When the recoil ejection of Si from the surface of H-Si(111) with one Si-H bond on each topmost Si atom (kick along the outward normal to the Si atom, which has 4 Si-Si bonds to the surface and lies 2.26 Å below the highest atom, 1.15 nm² cell at 0 K, one trajectory after a recoil of 13.28 eV) is calculated with r2SCAN molecular dynamics, the outward z-displacement of Si at time 5.74 fs is 0.54 Å, the outward z-displacement of Si at time 11.88 fs is 1.07 Å, the outward z-displacement of Si at time 17.35 fs is 1.52 Å, the outward z-displacement of Si at time 24.35 fs is 2.06 Å, the outward z-displacement of Si at time 30.72 fs is 2.50 Å and the outward z-displacement of Si at time 39.22 fs is 3.04 Å.
When gaseous AgBr⁻ (doublet, anion of: silver monobromide) is calculated with ωB97X-D3(BJ), the charge on the Ag atom from Hirshfeld population analysis (HPA) is -0.38 e, the charge on the Br atom from Hirshfeld population analysis (HPA) is -0.62 e, the Hirshfeld N_α − N_β for the Ag atom is 0.92 and the Hirshfeld N_α − N_β for the Br atom is 0.08.